Relaxed structures from a DFT study of a Ga vacancy near the interface of Si3N4 on the polar faces of Al0.25Ga0.75N

They can include metastable forms and reference structures, such as a clean host or a free molecule. Learned potentials proposed many of the starting structures, and made any amorphous part.

A periodic cell (Al40Ga109H42N292Si100, net moment 3 μB), relaxed in HSE06:
583
Lattice="11.0371 11.4701 0 -11.9201 11.4701 0 -0.3003 -0.2072 23.7841" pbc="T T T"
H -4.188 10.314 0.02
H 7.28 10.324 0.011
N 0.039 6.631 0.533
N -1.722 12.671 0.471
N 9.757 12.671 0.467
N -0.402 18.099 0.527
N -2.304 4.408 0.676
N -2.748 15.877 0.672
N 0.75 3.522 0.833
N 2.121 8.899 0.844
N -0.917 9.68 0.827
N -7.172 11.076 0.767
N 4.304 11.075 0.767
N -4.929 13.449 0.8
N 6.55 13.45 0.794
N -8.089 14.185 0.829
N 3.392 14.183 0.831
N 0.311 14.991 0.832
N -5.833 16.495 0.76
N 5.65 16.494 0.765
N 1.685 20.369 0.836
N -1.357 21.15 0.817
N -3.172 7.37 0.919
N -6.233 8.039 0.912
N 5.238 8.04 0.906
N -3.618 18.84 0.91
N 3.097 5.804 0.96
N -4.008 10.419 1.006
N 7.468 10.421 0.996
N -10.283 11.886 0.951
N 1.195 11.884 0.955
N 2.663 17.272 0.954
Ga -3.178 13.966 1.241
Ga 8.301 13.967 1.243
Ga -1.338 7.856 1.334
Al -2.228 10.968 1.318
Al 9.249 10.968 1.308
Ga -1.782 19.326 1.322
Al 0.405 1.678 1.35
Ga -0.527 4.87 1.394
Ga -3.643 5.571 1.443
Ga 1.786 7.05 1.374
Al 0.838 10.188 1.422
Ga -5.382 11.743 1.423
Ga 6.096 11.745 1.421
Ga -8.557 12.363 1.43
Ga 2.922 12.362 1.434
Al -0.035 13.147 1.354
Ga -6.234 14.66 1.395
Ga 5.248 14.658 1.398
Ga -0.969 16.338 1.386
Ga -4.089 17.04 1.433
Ga 1.35 18.518 1.36
Al 0.398 21.658 1.413
Ga 2.577 4.093 1.457
Al 4.76 6.267 1.45
Ga -4.49 8.629 1.544
Ga 6.982 8.632 1.529
Ga -7.575 9.328 1.489
Ga 3.899 9.329 1.493
Ga 2.139 15.562 1.455
Al 4.324 17.736 1.452
N -2.252 10.935 3.235
N 9.226 10.935 3.222
N 8.35 13.982 3.248
N 0.355 1.756 3.262
N -0.516 4.844 3.307
N -1.377 7.839 3.294
N 0.859 10.074 3.329
N -0.084 13.223 3.27
N -3.129 13.982 3.25
N -0.957 16.308 3.298
N -1.821 19.305 3.282
N 0.42 21.542 3.32
N 2.572 4.051 3.403
N -3.651 5.543 3.366
N 4.823 6.326 3.37
N 1.731 7.11 3.37
N 6.941 8.612 3.434
N -7.577 9.319 3.413
N 3.895 9.32 3.417
N -5.394 11.672 3.371
N 6.084 11.674 3.365
N -8.425 12.423 3.376
N 3.052 12.422 3.381
N -6.262 14.788 3.353
N 5.222 14.787 3.356
N 2.135 15.52 3.401
N -4.099 17.009 3.355
N 4.387 17.795 3.372
N 1.296 18.577 3.355
N -4.529 8.61 3.452
Al 3.039 5.826 3.918
Ga -0.933 9.644 3.93
Ga -10.235 11.92 3.901
Ga 1.246 11.914 3.915
Ga -1.823 12.71 3.939
Ga 9.656 12.707 3.94
Ga -4.924 13.481 3.925
Ga 6.559 13.477 3.932
Ga -2.719 15.754 3.944
Al 2.603 17.294 3.914
Ga -1.378 21.117 3.911
Ga 0.8 3.516 3.965
Ga -2.276 4.279 3.953
Ga -0.035 6.604 3.992
Ga -3.147 7.337 3.978
Al -6.262 8.075 4.012
Al 5.213 8.077 4.009
Al 2.138 8.851 3.996
Ga -4.026 10.432 3.969
Ga 7.452 10.431 3.965
Ga -7.136 11.14 4.033
Ga 4.347 11.141 4.035
Ga -8.02 14.222 3.986
Ga 3.464 14.221 3.987
Ga 0.363 14.986 3.959
Al -5.836 16.522 3.969
Al 5.649 16.521 3.974
Ga -0.469 18.069 3.967
Ga -3.604 18.807 3.952
Al 1.701 20.317 3.98
N 2.996 5.838 5.846
N 2.562 17.306 5.843
N -1.377 1.218 5.882
N 0.773 3.538 5.92
N -2.226 4.291 5.902
N -0.033 6.554 5.942
N -3.143 7.355 5.914
N -6.285 8.124 5.892
N 5.187 8.124 5.889
N -9.309 8.839 5.877
N 2.162 8.848 5.897
N -0.945 9.648 5.882
N 7.42 10.444 5.905
N -4.057 10.452 5.921
N -10.229 11.932 5.871
N 1.254 11.926 5.889
N -1.824 12.694 5.892
N -4.934 13.425 5.899
N 6.551 13.419 5.904
N -8.029 14.215 5.929
N 3.457 14.215 5.929
N 0.336 15.007 5.915
N -2.669 15.768 5.896
N -5.819 16.507 5.854
N 5.668 16.506 5.859
N -0.46 18.014 5.913
N -3.605 18.821 5.881
N -1.387 21.111 5.865
N -7.114 11.125 5.986
N 4.37 11.125 5.985
Ga -1.815 19.331 6.446
Ga -2.707 2.481 6.525
Ga 2.564 4.047 6.52
Al -0.498 4.795 6.524
Ga -3.602 5.549 6.499
Ga -6.7 6.313 6.511
Ga 4.77 6.317 6.511
Al 1.72 7.09 6.489
Ga -1.366 7.869 6.533
Ga -4.502 8.639 6.503
Ga 6.971 8.647 6.497
Al -7.586 9.358 6.52
Al 3.893 9.362 6.521
Ga -10.655 10.137 6.49
Ga 0.831 10.143 6.545
Ga -2.269 10.913 6.541
Al -5.375 11.679 6.529
Al 6.114 11.671 6.54
Ga -3.16 13.965 6.508
Ga -6.256 14.724 6.528
Ga 5.233 14.719 6.534
Ga 2.131 15.515 6.516
Al -0.935 16.266 6.512
Ga -4.053 17.024 6.486
Al 1.285 18.558 6.475
Ga 0.377 1.728 6.558
Ga 9.21 10.905 6.582
Ga -8.476 12.429 6.561
Ga 3.015 12.428 6.563
Ga -0.055 13.202 6.552
N -1.891 19.094 8.338
N -0.488 4.79 8.42
N -3.649 5.551 8.435
N 1.723 7.093 8.38
N -4.529 8.623 8.448
N 6.928 8.626 8.444
N -7.547 9.32 8.415
N 3.913 9.326 8.412
N -10.402 10.245 8.418
N -5.385 11.684 8.435
N 6.085 11.675 8.444
N -0.922 16.24 8.412
N -4.112 17.003 8.425
N 1.296 18.557 8.375
N 0.413 1.701 8.532
N -2.713 2.5 8.465
N 2.606 4.006 8.482
N -6.647 6.309 8.473
N 4.82 6.312 8.473
N -1.373 7.909 8.475
N 0.842 10.187 8.519
N -2.269 10.913 8.494
N 9.165 10.939 8.463
N -8.496 12.473 8.527
N 2.978 12.467 8.525
N -0.025 13.163 8.524
N -3.164 13.969 8.452
N -6.294 14.748 8.488
N 5.193 14.748 8.492
N 2.173 15.472 8.479
Ga -2.279 4.299 9.029
Al -5.366 5.025 9.05
Ga -0.041 6.599 9.024
Ga -3.163 7.354 9.015
Al -6.246 8.082 9.028
Al 5.213 8.091 9.025
Ga -2.724 15.778 9.02
Al -5.828 16.495 9.047
Ga -0.441 18.039 9.027
Ga -3.67 18.818 9.011
Ga -1.39 1.166 9.113
Ga 0.834 3.513 9.129
Ga 3.016 5.813 9.088
Ga -9.304 8.825 9.133
Ga 2.15 8.854 9.107
Ga -4.053 10.406 9.083
Ga 7.473 10.407 9.089
Ga -7.17 11.132 9.062
Ga 4.313 11.13 9.064
Ga -1.833 12.703 9.105
Ga -4.941 13.467 9.088
Ga 6.55 13.454 9.086
Al -8.025 14.231 9.1
Al 3.461 14.221 9.099
Ga 0.41 14.971 9.126
Ga 2.593 17.272 9.088
Ga -0.921 9.691 9.188
Al 1.276 11.918 9.165
Al -10.211 11.958 9.187
N -5.35 5 10.945
N -0.019 6.64 10.949
N -3.135 7.38 10.925
N -6.265 8.083 10.917
N 5.21 8.085 10.916
N -2.722 15.79 10.947
N -5.791 16.473 10.943
N -0.454 18.126 10.942
N -3.577 18.865 10.913
N -2.283 4.315 10.956
N 2.963 5.841 11.037
N -4.048 10.411 11.048
N -7.211 11.047 11.005
N 4.26 11.045 11.009
N -1.852 12.767 11.049
N -8.017 14.238 11.001
N 3.459 14.235 11.001
N 2.522 17.316 11.037
N -1.413 1.29 11.067
N 0.818 3.494 11.13
N -9.303 8.816 11.096
N 2.174 8.805 11.076
N 7.434 10.416 11.069
N -10.238 11.916 11.101
N 1.243 11.922 11.089
N 6.595 13.45 11.063
N -4.881 13.453 11.06
N 0.379 14.971 11.124
N -0.923 9.754 11.209
Ga -0.511 4.864 11.526
Ga -0.95 16.337 11.521
Al -2.694 2.581 11.575
Ga -3.616 5.619 11.582
Ga -6.693 6.27 11.559
Ga 4.78 6.273 11.556
Ga -1.38 7.898 11.602
Ga -4.492 8.595 11.565
Ga 6.978 8.608 11.566
Al -7.541 9.265 11.605
Al 3.922 9.263 11.599
Ga -5.453 11.64 11.592
Ga 6.018 11.638 11.592
Al -0.089 13.179 11.643
Al -3.133 14.052 11.572
Ga -6.25 14.701 11.628
Ga 5.228 14.697 11.623
Ga -4.058 17.093 11.575
Ga -1.828 19.361 11.572
Al 0.344 1.707 11.655
Al 1.667 7.071 11.675
Ga -8.438 12.443 11.701
Ga 3.032 12.436 11.704
Al 1.233 18.549 11.686
N -1.362 21.253 11.711
Ga 2.6 4.059 11.782
Ga -2.347 11.028 11.75
Ga 9.085 11.077 11.845
Ga 2.165 15.527 11.78
Ga 0.94 10.116 11.864
Ga -10.475 10.146 11.966
H 0.245 1.514 13.236
H -0.205 12.986 13.222
H -8.215 12.589 13.285
H 3.26 12.599 13.287
N -2.545 2.948 13.387
N 6.971 8.273 13.45
N -5.824 11.497 13.426
N 5.651 11.513 13.431
N -2.974 14.42 13.379
N -1.117 16.675 13.448
N -0.683 5.199 13.455
N -3.402 5.771 13.498
N -6.468 6.104 13.457
N 5.009 6.102 13.454
N 1.388 7.156 13.548
N -1.489 7.813 13.495
N -4.499 8.278 13.453
N -3.838 17.241 13.489
N -1.936 19.27 13.48
N -7.412 8.684 13.56
N 4.052 8.687 13.554
N 0.949 18.645 13.554
N 2.948 4.279 13.66
N -6.349 14.61 13.732
N 5.123 14.615 13.732
N 2.504 15.757 13.658
N 1.569 9.833 13.815
N -2.899 11.479 13.806
N 8.563 11.497 13.844
H -0.019 4.534 13.878
Si -2.327 4.567 13.929
H -7.207 9.618 13.949
H 4.258 9.62 13.944
N -9.85 9.85 13.86
H -5.379 14.865 13.946
H 6.094 14.868 13.943
Si -2.763 16.039 13.924
H -0.454 16.008 13.873
Si -3.083 7.411 14.008
Si -5.985 7.611 14.045
Si 5.481 7.613 14.041
Si -3.536 18.883 14.005
Si -0.218 6.839 14.115
Si -0.654 18.314 14.115
Si -7.373 16.123 14.216
Si 4.106 16.125 14.216
H 0.45 2.652 14.309
Si 2.377 8.348 14.314
H 0.011 14.123 14.304
Si 1.959 19.816 14.332
H -2.16 10.986 14.357
H 9.306 11.001 14.385
Si -4.521 11.198 14.489
Si 6.939 11.217 14.508
Si -6.307 12.827 14.457
Si 5.154 12.838 14.46
Si -3.076 13.2 14.563
Si 8.386 13.217 14.589
N 0.555 3.392 15.013
N 0.113 14.865 15.006
Si 2.174 3.909 15.127
Si -10.566 10.612 15.137
Si 0.896 10.608 15.111
N -4.654 12.865 15.149
Si 1.732 15.381 15.125
N 6.805 12.88 15.17
N -10.39 12.284 15.392
N 1.083 12.28 15.38
N -0.807 10.656 15.531
N -1.236 22.125 15.538
N -2.275 4.318 15.597
N -2.712 15.794 15.591
N -3.016 7.859 15.714
N -8.548 14.221 15.709
N 2.926 14.219 15.707
N -3.46 19.335 15.709
N -1.379 1.845 15.776
N -5.788 7.658 15.756
N 5.683 7.661 15.752
N -4.891 10.186 15.788
N 6.577 10.188 15.792
N -7.256 11.952 15.773
N 4.211 11.95 15.774
N -1.818 13.314 15.764
N -0.39 6.791 15.867
N -7.221 16.314 15.948
N 4.253 16.312 15.948
N -0.833 18.266 15.864
Si -0.86 3.465 16.029
N -8.667 8.045 16.019
N 2.803 8.052 16.006
Si -1.302 14.934 16.023
Si -0.096 0.815 16.141
Si -0.539 12.283 16.136
Si -8.89 12.662 16.149
Si 2.578 12.658 16.145
H -2.444 5.105 16.206
H -2.876 16.582 16.2
N 1.943 5.258 16.255
Si -4.444 8.596 16.291
Si 7.027 8.598 16.288
N 1.499 16.73 16.253
Si -1.675 7.585 16.749
Si 4.367 7.937 16.746
N 1.28 10.027 16.749
Si -2.12 19.06 16.747
Si -7.1 7.934 16.755
N -10.192 10.027 16.769
Si -6.208 10.874 16.779
Si 5.259 10.874 16.782
Si -7.387 14.824 16.844
Si 4.086 14.823 16.844
H -5.507 13.535 16.928
H 5.964 13.534 16.927
Si 0.488 5.755 17.008
Si 0.044 17.227 17.006
Si 3.435 5.402 17.056
Si 2.992 16.874 17.057
Si -0.37 10.204 17.15
Si -0.808 21.676 17.16
Si 2.503 9.165 17.446
N -7.234 9.582 17.38
N 4.235 9.582 17.379
N -0.413 4.221 17.47
Si -8.965 9.164 17.457
N -0.856 15.691 17.465
N -6.232 13.839 17.581
N 5.24 13.838 17.583
H -4.669 6.056 17.698
H -5.111 17.527 17.692
N -1.182 8.919 17.789
N -9.326 12.836 17.792
N 2.142 12.837 17.788
N -1.626 20.39 17.79
N -0.147 0.321 17.865
N -2.079 6.436 17.944
N -0.59 11.789 17.859
N -2.521 17.907 17.939
N 4.049 6.711 17.951
N -4.4 8.776 18.006
N 7.077 8.776 18.003
N -5.078 11.6 18.033
N 6.396 11.599 18.034
N 3.612 18.178 17.956
N 3.495 4.015 18.062
N 3.047 15.485 18.061
H -9.885 12.1 18.193
H 1.581 12.102 18.191
N 0.601 6.752 18.44
N 0.159 18.224 18.438
H -3.179 13.62 18.531
H 8.297 13.622 18.536
Si -3.992 17.469 18.647
Si -3.549 5.999 18.652
Si -4.113 10.368 18.732
Si 7.362 10.369 18.73
Si -9.246 14.21 18.799
Si 2.229 14.209 18.798
Si -1.419 3.897 18.908
Si -1.86 15.367 18.904
N -1.83 2.216 18.981
Si -6.019 12.759 19.011
Si 5.456 12.759 19.011
N -2.27 13.686 18.977
N -3.125 4.436 19.201
Si -0.912 6.519 19.229
N -9.367 8.846 19.19
N 2.105 8.85 19.184
N -3.566 15.907 19.197
Si -1.354 17.99 19.225
Si -1.118 0.691 19.279
Si -1.558 12.16 19.276
N -2.504 10.679 19.353
N 8.972 10.679 19.353
Si -1.373 9.303 19.488
Si -1.817 20.773 19.49
Si -4.979 8.131 19.569
Si 6.498 8.131 19.566
Si 4.27 6.285 19.671
Si 3.83 17.754 19.675
N 1.301 3.037 19.826
Si 1.6 7.271 19.788
N -6.941 11.412 19.81
N 4.535 11.411 19.809
N 0.857 14.506 19.826
Si 1.159 18.738 19.788
N -0.548 4.985 19.934
N -0.989 16.455 19.929
N -8.104 13.77 19.979
N 3.373 13.77 19.977
N -6.499 16.383 20.027
N 4.979 16.382 20.03
N 2.56 5.867 20.126
N -3.983 6.867 20.101
N -6.585 7.932 20.122
N 4.892 7.932 20.119
N 2.119 17.335 20.126
N -4.426 18.337 20.097
N -1.585 7.78 20.171
N -4.84 9.76 20.17
N 6.636 9.759 20.168
N -5.523 13.962 20.224
N 5.954 13.961 20.226
N -2.027 19.249 20.169
Si -4.376 4.061 20.296
Si -4.818 15.533 20.293
N -0.028 9.895 20.438
Si -9.761 10.067 20.425
Si 1.716 10.068 20.422
N -9.782 11.794 20.358
N 1.695 11.794 20.357
N -0.469 21.364 20.437
Si 1.125 4.665 20.469
Si 0.683 16.133 20.467
Si 4.781 9.746 20.65
Si -7.026 14.844 20.612
Si 4.451 14.843 20.614
Si -6.695 9.746 20.652
Si -8.15 12.208 20.653
Si 3.327 12.208 20.653
Si 1.127 1.604 20.905
Si 0.685 13.074 20.905
N -0.49 0.939 20.998
H -0.386 10.707 20.954
N -0.932 12.409 20.997
H -0.826 22.179 20.951
Si -2.788 7.378 21.321
H 0.147 8.225 21.35
Si -3.232 18.847 21.317
H -0.295 19.694 21.348
N 0.693 7.366 21.4
N 0.251 18.835 21.398
N -8.338 9.894 21.518
N 3.138 9.893 21.516
Si -4.217 10.095 21.768
Si 7.26 10.095 21.766
N -4.132 4.326 22.034
N -3.547 11.749 22.019
N 7.931 11.749 22.017
N -4.576 15.798 22.031
N 0.772 4.831 22.182
N -1.936 6.032 22.213
N -3.281 8.745 22.176
N 8.196 8.744 22.172
N 0.329 16.299 22.18
N -2.379 17.5 22.209
N -5.948 10.154 22.253
N 5.529 10.153 22.251
H -4.352 12.297 22.337
H 7.126 12.298 22.335
N -7.854 12.414 22.331
N 3.624 12.413 22.33
N -7.415 15.117 22.266
N 4.065 15.116 22.269
Si -1.669 1.256 22.377
N 1.666 2.3 22.393
N -1.371 3.036 22.38
H -6.01 6.14 22.396
H 5.46 6.141 22.392
Si -2.109 12.725 22.377
N 1.225 13.769 22.393
N -1.813 14.505 22.38
Si -0.17 6.24 22.494
Si -0.613 17.708 22.489
Si -2.522 4.406 22.688
Si -2.965 15.875 22.685
Si -7.427 10.832 22.803
Si 4.05 10.83 22.803
Si -6.161 16.222 22.791
Si 5.321 16.219 22.795
Si 0.366 3.351 22.894
Si -8.501 13.885 22.893
Si 2.979 13.883 22.895
Si -0.074 14.819 22.893
H 1.888 8.679 23.608
H -1.265 9.455 23.589
H 1.455 20.153 23.601
H -1.705 20.925 23.579
H -3.525 7.324 23.694
H -6.501 7.881 23.677
H 4.962 7.882 23.671
H -3.972 18.794 23.685
